First-principles data

Formula & Case & Functional & Remark & Mo 3d5/2 BE shift, initial-state part (reference: Mo bonded to 6 F in gas-phase MoF6) [eV] \\
\hline
(-111) face of monoclinic-phase HfO2 hydroxylated to 2.3 terminal and 2.3 bridging OH nm⁻² with 2.3 coadsorbed H2O nm⁻² & Mo atom (bonded to 6 F, and to 2 O of the surface) of intact adsorbed MoF6, adsorbate coverage of 0.76 per nm² & r2SCAN ΔSCF on r2SCAN+rVV10 geometries & not checked against measurements; a bond of the surface opens; less sure for a transition metal in a compound & -1.55 \\